First-principles data

Ag2CdSiSe3Te (Cm), -3% biaxial strain in the (100) plane by HSE => maximum first-shell bond length around silver 2.806 Å, strain perpendicular to the (100) plane 2.770 %
CuAgGa2Br8 (C2), at 1.5 GPa by r²SCAN => maximum first-shell bond length around silver 2.658 Å, relative change in volume ΔV/V0 -10.69 %
Sr2Ag2AsPO8 (Amm2), +2% uniaxial strain along [010] by r²SCAN => maximum first-shell bond length around silver 2.560 Å, ⟨ε⊥⟩ -0.533 %
Ag2O3 (Fdd2), -3% biaxial strain in the (100) plane by HSE => maximum first-shell bond length around silver 2.039 Å, strain perpendicular to the (100) plane 1.935 %